formula & symmetry & system & functional & density of states within about 0.4 eV of the Fermi energy [states/eV per atom] \\
\hline
Hf2TiNi4Si4 & Immm & neutral Ni vacancy, 33-atom cell & DFT (r2SCAN) & 0.399 \\
Ti$_2$PtAl$_3$ & Cmmm & V$_\text{Al}^{0}$ defect (next to 4 Al, 4 Pt and 4 Ti), 36 atoms/cell & v2-sregTM & 0.657 \\